Computed values

* ordered Hf0.5Zr0.5O2 (space group Pc), Co replacing Hf, polar orthorhombic phase, Hf and Zr in alternate (001) planes, charge -2, spin 3/2, about C1 symmetry, nucleus: Zr with 7 O at 1.98 to 2.29 Å, 3.6 Å from the atom with the most spin: r2SCAN on HSE06 geometries (remark: hardly checked against measurements for such a metal; the isotropic part lacks core polarization; in a test radical the isotropic part was over 25% off the all-electron value) b(⁹¹Zr) (axial hf coupling, A∥ = a + 2b) 0.21 MHz
* monoclinic ZrO2 (space group P21/c), Ti-Hf pair (Ti_Zr–Hf_Zr), charge -1, spin 1/2, about C1 symmetry, nucleus: Zr with 7 O at 2.06 to 2.29 Å, 3.43 Å from the atom with the most spin: r2SCAN on HSE06 geometries (remark: hardly checked against measurements for such a metal; the isotropic part lacks core polarization; in a test radical the isotropic part was over 25% off the all-electron value) b(⁹¹Zr) (axial hf coupling, A∥ = a + 2b) -0.24 MHz
* alpha-Al2O3, Zr-Ca pair (Zr_Al–Ca_Al), charge +1, spin 1/2, about C1 symmetry, nucleus: Zr with 6 O at 2.01 to 2.09 Å, part of the defect, 5.37 Å from the atom with the most spin: r2SCAN on HSE06 geometries (remark: the isotropic part lacks core polarization; in a test radical the isotropic part was over 25% off the all-electron value) b(⁹¹Zr) (axial hf coupling, A∥ = a + 2b) -0.06 MHz
* ZrSiO4 (space group I41/amd), Y-P pair (Y_Zr–P_Si), charge +1, spin 1/2, about Cs symmetry, nucleus: Zr with 8 O at 2.06 to 2.28 Å, 2.28 Å from the atom with the most spin: DD-PBE0 on HSE06 geometries (remark: the isotropic part lacks core polarization) b(⁹¹Zr) (axial hf coupling, A∥ = a + 2b) 0.39 MHz
* cubic Y2O3 (space group Ia-3), O-Zr pair (O_i–Zr_Y), charge 0, spin 1/2, on the Y site with 6 O at a mean 2.28 Å, about C1 symmetry, nucleus: Zr with 7 O at 2.12 to 2.25 Å, part of the defect, 2.12 Å from the atom with the most spin: r2SCAN on HSE06 geometries (remark: this charge is never the stable one; the isotropic part lacks core polarization; in a test radical the isotropic part was over 25% off the all-electron value) b(⁹¹Zr) (axial hf coupling, A∥ = a + 2b) 0.69 MHz
* low quartz (SiO2), Zr-F pair (Zr_Si–F_O), charge 0, spin 1/2, about C1 symmetry, nucleus: Zr with 3 O at 1.92 to 1.95 Å and 1 F at 2.24 Å, part of the defect and with the most spin: PBEsol on HSE06 geometries (remark: hardly checked against measurements for such a metal; this charge is never the stable one; the orbital term is left out, and may be large; the isotropic part lacks core polarization) b(⁹¹Zr) (axial hf coupling, A∥ = a + 2b) -16.7 MHz
* baddeleyite-type HfO2, N-Zr pair (N_i–Zr_Hf), charge 0, spin 1/2, about C1 symmetry, nucleus: Zr with 7 O at 2.05 to 2.32 Å and 1 N at 2.73 Å, part of the defect, 2.73 Å from the atom with the most spin: DD-PBE0 on HSE06 geometries (remark: this charge is never the stable one; the isotropic part lacks core polarization) b(⁹¹Zr) (axial hf coupling, A∥ = a + 2b) -0.70 MHz